| Crystal | System | Method | Remark | Result |
|---|---|---|---|---|
| InGaZnO4 in a low-density amorphous state at 5.24 g/cm³ | O atom (bonded to 2 In and 1 Zn; 3.50 Å from the defect) at an O vacancy holding one H (charge +1; as H on metal; the missing O was bonded to 1 In, 1 Ga and 1 Zn; nearest metals Ga at 1.5 Å, Zn at 2.4 Å, In at 3.3 Å, Zn at 3.4 Å and Zn at 3.4 Å) | r2SCAN | such values missed their lab check; a learned potential made the glass | ¹⁷O C_Q 4.41 MHz; electric field gradient asymmetry parameter 0.41 |
| 4H-silicon carbide | nearest-neighbor B_Si–H_i pair, 4H, q = 0, point group C3v | RPBE at r2SCAN's lattice | - | H–C bond length at the defect (96-site supercell, single k-point) 1.097 angstrom; B–H bond length at the defect (96-site supercell, single k-point) 1.544 angstrom |
| PrAlO3 (hexagonal, 4H polytype) | at equilibrium lattice parameters | LDA | not checked against measurements; the 4H hexagonal cell's phonons weren't tested | total energy with respect to the perovskite phase 489.0 meV per formula unit |
| one N atom replacing one O atom in a-In2O3 | on a threefold O site with In neighbors at 2.07, 2.08 and 2.14 Å in the pristine host, Fermi energy at the conduction band edge, with respect to ½N2 and ½O2 | HSE06 | a learned potential made the glass; not checked against measurements, and a related check on crystals missed; one site in one model | defect formation energy, q = +1 5.06 eV; defect formation energy, q = -1 4.65 eV |